DFT results

Task: estimate the DFT-HSE06 result for Hf at the La position adjacent to a La vacancy defect in hexagonal lanthanum(III) oxide [P-3m1, no. 164] (charge -3, spin 1/2, about C1 symmetry, nucleus: La with 7 O at 2.38 to 2.82 Å, with the most spin) (remark: not fully relaxed; probably depends on the cell's size; the isotropic part lacks core polarization).
Answer: eigenvalue of the ¹³⁹La hyperfine interaction tensor with the smallest absolute value 2.15 MHz, middle eigenvalue of the ¹³⁹La hyperfine interaction tensor (ordered by absolute value) 3.37 MHz and lanthanum-139 principal hyperfine constant Azz (largest in magnitude) 24.2 MHz

Task: estimate the DFT-HSE06 result for La at the Zr position adjacent to Y at the Zr position in monoclinic zirconium oxide [P21/c, no. 14] (charge -1, spin 1/2, about C1 symmetry, nucleus: La with 7 O at 2.26 to 2.45 Å, part of the defect, 2.31 Å from the atom with the most spin) (remark: this charge is never the stable one; the isotropic part lacks core polarization).
Answer: eigenvalue of the ¹³⁹La hyperfine interaction tensor with the smallest absolute value 112 MHz, middle eigenvalue of the ¹³⁹La hyperfine interaction tensor (ordered by absolute value) 113 MHz and lanthanum-139 principal hyperfine constant Azz (largest in magnitude) 263 MHz

Task: estimate the DFT-HSE06 result for La at the Zr position adjacent to W at the Hf position in ordered Hf0.5Zr0.5O2 [Pc, no. 7] (polar orthorhombic phase, Hf and Zr in alternate (001) planes, charge -3, spin 1, about C1 symmetry, nucleus: La with 8 O at 2.22 to 2.65 Å, part of the defect, 3.66 Å from the atom with the most spin) (remark: hardly checked against measurements for such a metal; the isotropic part lacks core polarization).
Answer: eigenvalue of the ¹³⁹La hyperfine interaction tensor with the smallest absolute value 2.20 MHz, middle eigenvalue of the ¹³⁹La hyperfine interaction tensor (ordered by absolute value) 2.89 MHz and lanthanum-139 principal hyperfine constant Azz (largest in magnitude) 3.92 MHz